Computed values

orthorhombic O6Pd3Zn in Cmmm, ε_[010] = -1%, uniaxial / hybrid DFT (HSE06) / calculated minimum direct band gap: 1.202 eV / median photon energy of the optical transitions: 4.710 eV / total energy per atom referenced to zero strain: 1.013 meV/atom / stress along the uniaxial loading direction (positive for tension): -2.825 GPa